Relaxed structures from a DFT study of interstitial Zn at the Sb core of the 90° Shockley partial in GaSb (F-43m)

They can include metastable forms and reference structures, such as a clean host or a free molecule. Learned potentials proposed many of the starting structures, and made any amorphous part.

The defect in the dipole's cell (Ga288Sb288Zn, charge +2), relaxed in r2SCAN:
577
Lattice="21.2393 -21.3152 0.0118 23.7565 21.3152 -0.032 0 0 17.3492" pbc="T T T"
Sb 22.124 -18.206 0.024
Ga 24.601 -17.306 0.019
Sb 16.968 -14.636 0.015
Sb 24.484 -14.649 0.013
Ga 19.477 -13.749 0.018
Ga 26.952 -13.717 0.006
Sb 11.878 -11.092 0.024
Sb 19.438 -11.086 0.012
Sb 26.916 -11.075 0.002
Ga 21.946 -10.206 0.009
Sb 29.427 -7.564 -0.004
Sb 21.978 -7.545 0.009
Ga 24.485 -6.658 0.004
Ga 31.919 -6.698 0.016
Ga 9.307 -6.62 0.019
Ga 16.978 -6.646 0.002
Sb 9.217 -3.952 0.022
Sb 17.101 -3.984 -0.004
Sb 24.604 -3.995 0.003
Sb 31.977 -4.048 0.016
Ga 4.156 -3.106 0.025
Ga 19.65 -3.109 0.002
Ga 27.113 -3.1 -0.005
Sb 20.005 -0.459 0.001
Sb 22.856 3.105 -0.003
Sb 38.335 3.068 0.005
Sb 15.522 3.23 0.001
Ga 33.076 3.907 0.046
Ga 25.381 4.009 -0.007
Ga 40.832 4.019 0
Ga 17.999 4.055 0
Sb 33.096 6.603 0.019
Sb 18.07 6.689 0.006
Sb 25.504 6.668 -0.002
Ga 28.026 7.546 0
Ga 35.621 7.529 -0.001
Ga 20.555 7.565 -0.003
Sb 13.123 10.18 -0.015
Sb 20.577 10.213 0.004
Sb 28.066 10.212 0
Ga 15.608 11.046 0.024
Ga 23.067 11.102 -0.003
Ga 30.583 11.098 0.012
Sb 23.029 13.759 0
Sb 30.558 13.77 -0.001
Ga 18.052 14.573 -0.013
Ga 25.522 14.652 -0.006
Sb 25.415 17.312 -0.008
Ga 20.399 18.177 -0.009
Sb 3.786 -0.447 0.108
Ga 8.598 0.434 0.085
Ga 1.251 0.454 0.055
Sb 15.579 13.684 0.063
Ga 34.474 -3.227 0.201
Ga 14.949 0.67 0.333
Sb 35.006 -0.656 0.697
Ga 12.66 0.66 1.341
Sb 37.624 -0.665 1.93
Sb 13.228 -3.86 2.008
Sb 11.877 3.15 2.029
Sb 30.624 -11.102 2.148
Ga 13.172 -6.551 2.098
Ga 15.854 -3.047 2.144
Sb 31.106 -0.502 2.115
Sb 23.72 -0.444 2.149
Ga 26.27 0.458 2.09
Sb 26.637 3.104 2.149
Ga 7.036 4.056 2.126
Ga 14.292 4.14 2.135
Ga 9.418 7.585 2.104
Sb 18.382 -18.194 2.184
Ga 20.873 -17.292 2.188
Sb 20.745 -14.639 2.182
Sb 28.185 -14.621 2.156
Ga 15.648 -13.795 2.183
Ga 23.239 -13.755 2.177
Sb 15.646 -11.106 2.174
Sb 23.195 -11.098 2.173
Ga 33.125 -10.289 2.162
Ga 10.62 -10.16 2.195
Ga 18.169 -10.208 2.183
Ga 25.685 -10.204 2.174
Sb 33.112 -7.664 2.165
Sb 25.71 -7.551 2.171
Sb 10.634 -7.463 2.183
Sb 18.207 -7.534 2.188
Ga 20.733 -6.659 2.179
Ga 28.205 -6.676 2.161
Sb 5.459 -3.969 2.202
Sb 20.86 -3.994 2.185
Sb 28.3 -4.02 2.161
Ga 38 -3.278 2.175
Ga 30.794 -3.158 2.182
Ga 23.385 -3.095 2.168
Ga 7.969 -3.025 2.233
Sb 16.406 -0.429 2.243
Ga 18.897 0.448 2.2
Ga 42.509 0.47 2.151
Sb 4.597 3.103 2.177
Sb 19.151 3.104 2.172
Ga 36.916 3.855 2.169
Ga 21.647 4.002 2.167
Ga 29.208 3.965 2.154
Sb 29.297 6.641 2.16
Sb 36.879 6.567 2.157
Sb 21.766 6.66 2.169
Sb 14.352 6.752 2.172
Ga 31.84 7.505 2.2
Ga 16.849 7.557 2.175
Ga 24.265 7.559 2.167
Sb 16.853 10.192 2.189
Sb 24.308 10.22 2.17
Sb 31.868 10.201 2.178
Ga 19.332 11.085 2.173
Ga 26.813 11.112 2.167
Sb 19.288 13.734 2.173
Sb 26.791 13.778 2.166
Ga 21.765 14.633 2.166
Ga 29.3 14.679 2.171
Sb 21.651 17.289 2.158
Ga 24.123 18.192 2.154
Sb 23.775 20.852 2.166
Ga 35.59 -6.821 2.278
Ga 5.087 0.459 2.259
Sb 34.277 2.998 2.277
Sb 35.557 -4.195 2.374
Sb 7.674 -0.361 2.419
Ga 33.562 0.417 2.611
Sb 12.67 -0.379 3.873
Ga 12.074 -2.977 4.229
Ga 29.868 0.441 4.231
Ga 38.646 0.446 4.212
Ga 10.679 4.1 4.229
Sb 16.964 -14.65 4.345
Sb 24.475 -14.654 4.346
Ga 19.474 -13.76 4.347
Ga 26.956 -13.768 4.34
Sb 19.441 -11.098 4.344
Sb 26.901 -11.122 4.337
Ga 29.385 -10.256 4.322
Ga 14.389 -10.159 4.331
Ga 21.948 -10.215 4.341
Sb 21.983 -7.555 4.34
Sb 29.377 -7.624 4.329
Sb 14.408 -7.465 4.305
Ga 31.878 -6.854 4.332
Ga 24.485 -6.658 4.336
Sb 31.875 -4.237 4.328
Sb 24.604 -4.001 4.331
Ga 19.614 -3.086 4.348
Ga 27.109 -3.11 4.325
Sb 27.377 -0.455 4.298
Sb 41.223 -0.466 4.259
Ga 1.242 0.458 4.339
Sb 15.442 3.102 4.281
Sb 22.869 3.105 4.331
Sb 38.313 3.093 4.318
Sb 8.205 3.223 4.327
Ga 17.928 3.984 4.334
Ga 25.396 4.005 4.319
Ga 40.835 4.005 4.311
Sb 18.039 6.64 4.343
Sb 10.653 6.731 4.26
Sb 25.519 6.669 4.327
Ga 20.528 7.534 4.336
Ga 35.624 7.51 4.333
Ga 13.13 7.594 4.339
Ga 28.041 7.56 4.324
Sb 13.117 10.217 4.342
Sb 20.56 10.19 4.339
Sb 28.091 10.234 4.329
Ga 23.05 11.091 4.337
Ga 30.613 11.141 4.337
Sb 23.012 13.751 4.335
Sb 30.624 13.831 4.331
Ga 25.505 14.64 4.331
Sb 25.386 17.3 4.325
Ga 20.407 18.197 4.322
Sb 22.124 -18.203 4.355
Ga 24.603 -17.303 4.355
Sb 11.879 -11.105 4.355
Ga 16.953 -6.609 4.353
Ga 9.389 -6.502 4.36
Sb 39.213 -4.074 4.369
Sb 17.043 -3.935 4.363
Sb 9.414 -3.79 4.362
Ga 4.119 -3.117 4.357
Sb 3.754 -0.457 4.359
Sb 19.981 -0.438 4.42
Ga 15.153 0.43 4.394
Ga 22.528 0.454 4.353
Sb 30.433 3.058 4.351
Ga 33.052 3.898 4.448
Sb 33.089 6.594 4.401
Ga 15.621 11.025 4.369
Sb 15.602 13.651 4.409
Ga 18.053 14.593 4.353
Ga 34.286 -3.296 4.537
Ga 8.791 0.657 4.683
Sb 33.787 -0.704 5.068
Ga 11.073 0.646 5.695
Sb 31.134 -0.68 6.257
Ga 42.479 0.454 6.435
Sb 11.828 3.135 6.378
Ga 9.427 7.572 6.447
Sb 18.359 -18.205 6.515
Ga 20.857 -17.306 6.52
Sb 20.733 -14.65 6.52
Sb 28.183 -14.612 6.525
Ga 23.23 -13.768 6.518
Ga 15.698 -13.742 6.512
Sb 15.669 -11.071 6.497
Sb 23.183 -11.11 6.514
Sb 30.627 -11.106 6.489
Ga 33.117 -10.258 6.522
Ga 10.621 -10.169 6.523
Ga 18.189 -10.197 6.51
Ga 25.673 -10.222 6.504
Sb 25.69 -7.572 6.506
Sb 33.106 -7.631 6.529
Sb 10.634 -7.472 6.525
Sb 18.224 -7.533 6.505
Ga 20.747 -6.658 6.506
Ga 28.184 -6.717 6.501
Ga 13.168 -6.556 6.495
Sb 28.244 -4.073 6.502
Sb 5.434 -4 6.512
Sb 20.872 -3.999 6.501
Sb 13.217 -3.862 6.481
Ga 30.734 -3.282 6.478
Ga 37.955 -3.168 6.515
Ga 23.397 -3.102 6.5
Ga 7.933 -3.05 6.509
Sb 23.738 -0.452 6.509
Sb 37.656 -0.501 6.456
Ga 26.242 0.476 6.482
Sb 4.595 3.117 6.512
Sb 19.128 3.092 6.507
Sb 26.615 3.119 6.499
Ga 14.311 4.003 6.466
Ga 21.638 3.986 6.496
Ga 29.165 4.003 6.488
Ga 37.033 3.993 6.516
Ga 7.047 4.068 6.522
Sb 21.76 6.649 6.502
Sb 14.332 6.652 6.488
Sb 29.281 6.667 6.503
Sb 36.945 6.66 6.501
Ga 16.82 7.521 6.513
Ga 24.264 7.544 6.495
Ga 31.817 7.541 6.538
Sb 16.844 10.164 6.536
Sb 24.305 10.206 6.499
Sb 31.86 10.224 6.516
Ga 19.326 11.063 6.509
Ga 26.811 11.094 6.497
Sb 19.294 13.713 6.512
Sb 26.781 13.759 6.494
Ga 21.764 14.641 6.502
Ga 29.287 14.653 6.492
Sb 21.653 17.302 6.496
Ga 24.128 18.204 6.495
Sb 23.793 20.868 6.476
Ga 35.594 -6.809 6.581
Sb 35.561 -4.178 6.646
Ga 15.809 -3.01 6.555
Sb 7.343 -0.433 6.614
Ga 4.865 0.457 6.556
Ga 18.672 0.451 6.581
Sb 34.516 3.06 6.619
Sb 16.071 -0.349 6.737
Ga 35.219 0.486 6.94
Sb 11.066 -0.413 8.208
Ga 30.102 0.447 8.521
Sb 14.442 -7.515 8.642
Ga 11.722 -3.008 8.556
Sb 27.523 -0.458 8.585
Sb 41.365 -0.469 8.644
Ga 38.877 0.447 8.587
Sb 30.462 3.087 8.631
Ga 10.692 4.083 8.562
Sb 10.645 6.711 8.614
Sb 22.123 -18.206 8.688
Ga 24.6 -17.307 8.69
Sb 24.483 -14.65 8.686
Sb 16.971 -14.633 8.687
Ga 19.48 -13.747 8.69
Ga 26.951 -13.719 8.68
Sb 11.877 -11.094 8.697
Sb 19.438 -11.085 8.686
Sb 26.914 -11.077 8.677
Ga 14.401 -10.194 8.671
Ga 21.947 -10.206 8.682
Ga 29.408 -10.214 8.658
Sb 29.42 -7.569 8.671
Sb 21.977 -7.545 8.682
Ga 24.484 -6.658 8.677
Ga 31.914 -6.713 8.691
Ga 9.307 -6.62 8.693
Ga 16.978 -6.647 8.677
Sb 31.955 -4.063 8.69
Sb 39.189 -4.078 8.675
Sb 9.217 -3.952 8.695
Sb 17.101 -3.984 8.671
Sb 24.6 -3.996 8.675
Ga 4.157 -3.104 8.695
Ga 19.65 -3.109 8.676
Ga 27.109 -3.102 8.665
Sb 20.004 -0.46 8.675
Ga 1.25 0.453 8.701
Ga 22.515 0.457 8.656
Sb 8.268 3.11 8.662
Sb 22.856 3.104 8.67
Sb 38.352 3.075 8.67
Sb 15.523 3.23 8.677
Ga 33.064 3.905 8.72
Ga 25.38 4.009 8.667
Ga 40.849 4.024 8.662
Ga 17.999 4.054 8.676
Sb 33.095 6.602 8.697
Sb 18.071 6.688 8.683
Sb 25.503 6.668 8.672
Ga 28.024 7.547 8.674
Ga 35.622 7.527 8.665
Ga 13.133 7.551 8.652
Ga 20.555 7.563 8.672
Sb 13.123 10.18 8.661
Sb 20.579 10.211 8.678
Sb 28.066 10.212 8.673
Ga 15.61 11.042 8.702
Ga 23.067 11.103 8.668
Ga 30.582 11.1 8.685
Sb 15.58 13.68 8.744
Sb 23.03 13.76 8.665
Sb 30.558 13.772 8.671
Ga 18.047 14.589 8.672
Ga 25.523 14.652 8.665
Sb 25.417 17.313 8.657
Ga 20.396 18.179 8.667
Sb 3.785 -0.446 8.771
Ga 8.599 0.434 8.757
Ga 34.456 -3.272 8.858
Ga 14.949 0.67 9.009
Sb 34.931 -0.686 9.354
Ga 12.659 0.66 10.016
Sb 13.228 -3.859 10.683
Sb 37.576 -0.595 10.66
Sb 11.877 3.15 10.704
Sb 18.398 -18.197 10.845
Sb 28.185 -14.621 10.831
Sb 23.193 -11.1 10.847
Sb 30.624 -11.102 10.823
Ga 33.126 -10.289 10.837
Ga 25.682 -10.208 10.849
Sb 33.11 -7.662 10.843
Sb 25.703 -7.556 10.845
Ga 28.197 -6.685 10.837
Ga 13.172 -6.55 10.773
Sb 28.281 -4.03 10.835
Ga 23.385 -3.096 10.843
Ga 15.854 -3.047 10.819
Sb 31.026 -0.526 10.773
Sb 23.717 -0.445 10.823
Ga 26.264 0.459 10.763
Ga 42.557 0.475 10.791
Sb 4.595 3.102 10.849
Sb 19.152 3.103 10.847
Sb 26.635 3.105 10.824
Ga 36.934 3.886 10.817
Ga 21.648 4 10.842
Ga 29.205 3.966 10.834
Ga 7.035 4.056 10.8
Ga 14.292 4.141 10.81
Sb 29.295 6.642 10.834
Sb 36.881 6.589 10.834
Sb 21.767 6.657 10.843
Sb 14.352 6.753 10.848
Ga 9.418 7.585 10.779
Ga 24.266 7.559 10.841
Sb 24.309 10.22 10.842
Ga 19.333 11.083 10.846
Ga 26.814 11.113 10.841
Sb 19.293 13.732 10.844
Sb 26.792 13.778 10.838
Ga 21.773 14.624 10.835
Ga 29.3 14.68 10.844
Sb 21.665 17.277 10.819
Ga 24.134 18.188 10.823
Sb 23.808 20.851 10.825
Ga 20.887 -17.291 10.859
Sb 20.747 -14.64 10.854
Ga 15.657 -13.791 10.856
Ga 23.24 -13.756 10.852
Sb 15.648 -11.103 10.85
Ga 10.62 -10.16 10.868
Ga 18.171 -10.207 10.857
Sb 10.634 -7.462 10.857
Sb 18.207 -7.534 10.863
Ga 20.734 -6.659 10.853
Sb 5.459 -3.968 10.873
Sb 20.859 -3.994 10.859
Ga 30.774 -3.184 10.861
Ga 37.983 -3.23 10.866
Ga 7.969 -3.025 10.906
Sb 16.407 -0.429 10.919
Ga 18.898 0.447 10.876
Ga 5.087 0.459 10.926
Ga 31.836 7.512 10.874
Ga 16.849 7.557 10.852
Sb 16.854 10.192 10.867
Sb 31.866 10.206 10.85
Ga 35.587 -6.815 10.951
Sb 34.27 2.987 10.964
Sb 35.551 -4.183 11.05
Sb 7.674 -0.36 11.091
Ga 33.455 0.394 11.273
Sb 12.669 -0.378 12.548
Ga 12.073 -2.976 12.903
Sb 41.388 -0.5 12.941
Ga 29.849 0.449 12.914
Ga 36.044 1.122 12.915
Ga 10.677 4.101 12.904
Sb 10.654 6.732 12.934
Sb 22.127 -18.204 13.03
Ga 24.605 -17.304 13.03
Sb 16.962 -14.655 13.023
Sb 24.475 -14.655 13.021
Ga 19.478 -13.765 13.022
Ga 26.956 -13.77 13.015
Sb 11.878 -11.099 13.03
Sb 19.439 -11.102 13.02
Sb 26.899 -11.124 13.012
Ga 29.383 -10.259 12.997
Ga 14.389 -10.157 13.007
Ga 21.948 -10.218 13.017
Sb 21.981 -7.557 13.015
Sb 29.371 -7.628 13.005
Sb 14.409 -7.463 12.98
Ga 31.871 -6.858 13.01
Ga 24.483 -6.66 13.012
Ga 16.954 -6.608 13.029
Ga 9.389 -6.501 13.035
Sb 31.865 -4.244 13.008
Sb 39.227 -4.069 13.032
Sb 24.601 -4.002 13.007
Sb 17.044 -3.935 13.038
Sb 9.413 -3.789 13.037
Ga 4.124 -3.118 13.031
Ga 19.616 -3.086 13.024
Ga 27.105 -3.111 13.004
Sb 3.766 -0.457 13.031
Sb 27.363 -0.454 12.974
Ga 38.889 0.429 12.964
Ga 1.259 0.46 13.009
Ga 22.533 0.454 13.031
Sb 15.442 3.101 12.955
Sb 22.87 3.105 13.007
Sb 30.437 3.063 13.025
Sb 38.316 3.103 13.007
Sb 8.204 3.224 13.002
Ga 17.928 3.983 13.009
Ga 25.396 4.004 12.996
Ga 40.89 3.999 12.989
Sb 18.039 6.638 13.018
Sb 25.519 6.67 13.002
Ga 20.529 7.531 13.009
Ga 35.62 7.518 13.015
Ga 13.13 7.596 13.014
Ga 28.041 7.56 13
Sb 13.118 10.22 13.018
Sb 20.563 10.186 13.01
Sb 28.09 10.234 13.003
Ga 15.62 11.036 13.044
Ga 23.052 11.088 13.01
Ga 30.612 11.143 13.012
Sb 23.017 13.747 13.008
Sb 30.622 13.833 13.006
Ga 18.058 14.596 13.018
Ga 25.509 14.638 13.004
Sb 25.392 17.297 12.998
Ga 20.44 18.152 12.999
Sb 19.984 -0.438 13.096
Ga 15.153 0.43 13.068
Ga 33.06 3.912 13.148
Sb 33.085 6.603 13.068
Sb 15.602 13.666 13.085
Ga 34.269 -3.285 13.203
Ga 8.786 0.657 13.359
Sb 33.769 -0.706 13.754
Ga 11.07 0.645 14.37
Sb 31.105 -0.681 14.938
Sb 37.665 -0.511 15.113
Ga 42.55 0.459 15.144
Sb 11.826 3.134 15.052
Ga 14.31 4.003 15.14
Ga 9.427 7.574 15.122
Sb 18.371 -18.21 15.211
Ga 20.867 -17.305 15.201
Sb 20.736 -14.65 15.198
Sb 28.184 -14.612 15.2
Ga 23.232 -13.767 15.193
Ga 15.699 -13.738 15.192
Sb 15.672 -11.068 15.171
Sb 23.183 -11.111 15.19
Sb 30.629 -11.104 15.164
Ga 33.118 -10.252 15.198
Ga 10.62 -10.167 15.2
Ga 18.191 -10.195 15.185
Ga 25.673 -10.223 15.179
Sb 25.688 -7.573 15.182
Sb 33.11 -7.625 15.204
Sb 10.633 -7.47 15.2
Sb 18.226 -7.532 15.179
Ga 20.748 -6.658 15.182
Ga 28.182 -6.719 15.177
Ga 13.167 -6.554 15.169
Sb 28.24 -4.076 15.179
Sb 5.433 -4 15.19
Sb 20.873 -3.998 15.178
Sb 13.216 -3.861 15.156
Ga 30.729 -3.283 15.161
Ga 37.972 -3.168 15.172
Ga 23.398 -3.101 15.179
Ga 7.931 -3.049 15.185
Ga 15.809 -3.009 15.23
Sb 23.742 -0.452 15.189
Ga 4.861 0.457 15.237
Ga 26.249 0.476 15.169
Sb 4.594 3.118 15.19
Sb 19.128 3.092 15.182
Sb 26.616 3.119 15.175
Ga 21.638 3.987 15.171
Ga 29.168 4 15.165
Ga 36.998 4.011 15.219
Ga 7.046 4.068 15.198
Sb 21.761 6.649 15.178
Sb 14.332 6.652 15.163
Sb 29.282 6.666 15.178
Sb 36.947 6.675 15.181
Ga 16.819 7.523 15.186
Ga 24.265 7.544 15.171
Ga 31.818 7.543 15.212
Sb 16.844 10.166 15.208
Sb 24.305 10.206 15.176
Sb 31.859 10.226 15.189
Ga 19.328 11.059 15.179
Ga 26.811 11.094 15.173
Sb 19.299 13.707 15.177
Sb 26.78 13.759 15.172
Ga 21.771 14.628 15.18
Ga 29.286 14.652 15.169
Sb 21.67 17.286 15.183
Ga 24.141 18.198 15.172
Sb 23.84 20.865 15.16
Ga 35.593 -6.781 15.255
Sb 35.56 -4.149 15.32
Sb 7.34 -0.432 15.292
Ga 18.673 0.45 15.255
Sb 34.504 3.027 15.28
Sb 16.072 -0.349 15.411
Zn 35.217 0.484 15.659
Sb 11.065 -0.412 16.883
Ga 11.721 -3.007 17.231
Ga 30.127 0.447 17.217
Ga 38.899 0.444 17.238
Ga 10.692 4.083 17.236
Ga 14.401 -10.193 17.345
Ga 29.41 -10.209 17.332
Sb 14.442 -7.514 17.316
Sb 39.2 -4.101 17.33
Sb 27.54 -0.458 17.27
Sb 41.383 -0.471 17.311
Ga 22.516 0.458 17.333
Sb 8.267 3.11 17.337
Sb 30.472 3.089 17.305
Sb 10.645 6.711 17.289
Ga 13.133 7.551 17.327
